Simulation summary

HSE06 hybrid DFT run on BaBiCdPSr [#36], (100) surface, 9.2 Å film finished: specific surface energy = 0.6 J/m2
MEAM (force field) run on CoFe3Ni6 [#11], (010) surface, 6.0 Å film finished: specific surface energy = 1.9 J/m2